Simulation summary

formula	system	theory	remark	phonon frequency (below which 50% of the heat is carried) [THz]	phonon mean free path (below which 50% of the heat is carried) [nm]
germanium	substitutional Pt impurity (Pt_Ge), neutral, 1e20 defects/cm³, 300 K, relaxation-time approximation	r2SCAN + T-matrix and Boltzmann transport	this method missed its lab check; rough, as its electronic state depends on the k-points	2.7	47
gallium arsenide	substitutional Sb impurity at the Ga site (Sb_Ga), charge +2, no free-carrier scattering, 1e20 defects/cm³, 300 K, relaxation-time approximation	r2SCAN + T-matrix and Boltzmann transport	this method missed its lab check on dopants that give free carriers; the defect's scattering is probably a little low; the change in the bonds probably reaches beyond the atoms calculated	1.6	210